First-principles data

crystal; symmetry; system; method; remark; principal ²⁷Al hyperfine coupling of smallest magnitude [MHz]; intermediate-magnitude principal value of the ²⁷Al hyperfine tensor [MHz]; largest-magnitude principal value of the ²⁷Al hyperfine tensor [MHz]
alpha-Al2O3; R-3c; nitrogen dopant on an oxygen site adjacent to a carbon dopant on an oxygen site, charge +2, spin 1/2, about C1 symmetry, nucleus: Al with 5 O at 1.82 to 2.01 Å and 1 N at 2.25 Å, 3.17 Å from the atom with the most spin; HSE06; the isotropic part lacks core polarization; 13.6; 14.0; 21.4
Al1 N1; -; carbon dopant on an aluminum site, charge -2, spin 1/2, about Cs symmetry, nucleus: Al with 4 N at 1.83 to 1.91 Å, 4.39 Å from the atom with the most spin; HSE06; "this charge is never the stable one; the isotropic part lacks core polarization"; 6.60; 6.78; 8.81